Compound, Symmetry, Case, Theory, Remark, Result
MgZn7Se8, F-43m, "As on Mg's site, an ordered alloy", DD-RSH-CAM, -, emission FWHM at 300 K for hole capture in charge state 0 0.51 eV
C, Fd-3m, "Mg on C's site, net spin 2 μB at charge 0 and 1 μB at charge -1", DD-r2SCAN, such values missed their lab check, "vertical photoluminescence energy for electron capture at charge 0 3.19 eV; E_abs for electron photoemission to the conduction band from q = -1 (vertical) 3.50 eV; vertical transition energy for radiative hole capture, initial charge state -1 2.09 eV; vertical optical ionization energy, hole to the valence band, initial charge state 0 2.40 eV"
polar orthorhombic ZrO₂ (space group Pca2_1) with 12.5% of the cations replaced by Sc and 6.25% by W, -, "zero pressure, single Zr₂₆Sc₄W₂O₆₄ SQS realization, uniform (no nucleation or domain walls) switching through the tetragonal phase", HSE06 on r2SCAN+rVV10 geometries, not checked against measurements, ΔEsw (switching barrier) 17.3 meV per formula unit
"SiH₄(ads) → SiH₃(ads) + H(ads) on Si-terminated IrSi(011), axes b < a < c, at an Si precoverage of 7.6 nm⁻²", -, lateral cell area: 1.57 nm², optB88-vdW//rev-vdW-DF2, the same calculation in rev-vdW-DF2 missed its lab check on clean surfaces' barriers, "forward activation barrier from the adsorbed reactant 0.29 eV; reverse barrier height, Eb,rev, from products at infinite separation on the surface 1.19 eV; transition-state energy relative to the gas-phase reactant -0.06 eV"
regular Ge-Ge bond with added NH near the interface of nitrided GeO2 on Ge(001), -, "in the germanium, 1.1 Å away from interface 2", DFT-HSE06, one site in one model; its rebonding leaves an atom further out short of a bond, total spin magnetic moment (q = +2) 0.00 μB
Si at the bcc W Σ9 (221)[11̄0] symmetric tilt GB, -, one impurity atom per 0.90 nm², DFT-r2SCAN, only its sign was checked against measurements, "effect of solute on work of separation, per solute atom, Rice-Wang (positive = cohesion-enhancing, negative = embrittling), ground-state solute site on either fracture surface -0.36 eV; areal change in separation energy caused by the solute, for the most favorable site on either fracture surface -0.06 J/m2"
amorphous GaZnO_x (Ga/Zn = 1/1), -, "O atom (bonded to 2 Ga and 2 Zn at 1.86 to 2.22 Å), pristine structure from quench run 7", HSE06 on r2SCAN geometries, such values missed their lab check; a learned potential made the glass, ¹⁷O C_Q -3.10 MHz
gaseous YEt2(NH2), -, name: amidodiethylyttrium, binary-encounter-Bethe (BEB) theory on Hartree-Fock orbitals with an ωB97M-V threshold, not checked against measurements, total electron-impact ionization cross section at 8 eV 0.0335 Å²; total electron-impact ionization cross section at 10 eV 0.755 Å²; total electron-impact ionization cross section at 12 eV 1.84 Å²; total electron-impact ionization cross section at 15 eV 3.82 Å²; total electron-impact ionization cross section at 20 eV 7.90 Å²; total electron-impact ionization cross section at 30 eV 13.5 Å²
alpha-Al2O3, R-3c, "Os on Al's site, charge -2, spin 1/2, about C1 symmetry, nucleus: O with 4 Al at 1.79 to 2.08 Å, 4.34 Å from the atom with the most spin", r2SCAN on HSE06 geometries, this charge is never the stable one; in a test radical the isotropic part was over 25% off the all-electron value, Fermi contact hyperfine coupling a_iso of ¹⁷O -9.77 MHz; uniaxial hyperfine constant b of the oxygen-17 nucleus (A∥ = a + 2b) -0.54 MHz
TaN, P6̄2m, "Cᵢ diffusion, stable configuration: substitutional C on the N sublattice plus the ejected N atom", r2SCAN+rVV10 on rescaled r2SCAN geometries, "not checked against measurements; the lowest interstitial has a host atom off its site, which may take a high barrier to reach; in the undisturbed crystal it would dissolve less, bind to vacancies much more strongly and perhaps move faster; a lower path may have been missed; reaching this path from the most stable site may cost more", migration energy Em along [001] excluding zero-point energy 4.85 eV; Em along [001] (incl. r2SCAN ZPE) 4.86 eV
polar Pca2₁ Hf₀.₅Zr₀.₅O₂ with anion-site N at 3.12% and charge-compensating O vacancies at 1.56% of the O sites, -, "(111) thin film under -2% epitaxial strain, equal biaxial, one Hf₁₆Zr₁₆O₆₁N₂ SQS supercell, single-domain, Cartesian 1 along the longest lattice vector of the polar cell, 3 along +P with fluorite as the zero of polarization", DFT-r2SCAN, not checked against measurements, second-order elastic constant C44 87 GPa; second-order elastic constant C55 90 GPa; second-order elastic constant C66 125 GPa
excess Al atom in non-crystalline GeSe₂, -, "charge state +1, averaged over cells", DFT-r2SCAN, a learned potential made the glass; charge or spin leaves the guest in some cells, atoms-in-molecules charge of Al at the migration TS 2.16 e; saddle-point net spin moment for migration 0.0 μB; distance between Al and the closest neighboring atom in the activated state of migration 2.33 angstrom; strain energy of the amorphous host at the migration saddle point 3.55 eV
4H-SiC, P63mc, "Na on C's site, 4H polytype, hexagonal (h) C site, charge +2, 1 unpaired electron, Na relaxed off the site, like an interstitial beside a vacancy", DFT-HSE06, "from a small supercell, whose images affect the defect strongly; rough, as a distortion around the defect is nearly unstable", on-site IFC of Na (softest axis) 3.4 eV/Å²; intermediate principal on-site spring constant k_mid of sodium 9.7 eV/Å²; maximum principal value of the onsite force-constant tensor Φii of the sodium atom 15.6 eV/Å²
Eu-doped polar orthorhombic ZrO₂ (Pca2₁) with Eu on 12.5% of cation sites and charge-compensating vacancies on 3.12% of O sites, -, "stress-free, one Zr₂₈Eu₄O₆₂ SQS, monodomain, 1 = long axis, 3 = polarization direction with fluorite as the nonpolar reference", r2SCAN+rVV10, not checked against measurements; a more distorted form of the stress-free polar phase is lower; functionals disagree widely, piezoelectric tensor component e33 -1.09 C/m²
BAs, F4̄3m, "tensile axis ∥ [221], all other σij = 0", RPBE, not checked against measurements, ε_eng at peak tensile stress 15 %
"w-ZnO(0001) parallel-plate capacitor (MoSi₂(110) plates, shorted, V = 0)", -, "8 cation planes thick, tetragonal MoSi2 strained to fit the film, abrupt single-domain model, planes counted from the interface that the polarization points away from", r2SCAN+rVV10, not checked against measurements; the electrode is strained by up to 5.6%, out-of-plane polar displacement of cations relative to anions in cation layer 7 0.64 angstrom; out-of-plane polar displacement of cations relative to anions in cation layer 8 0.71 angstrom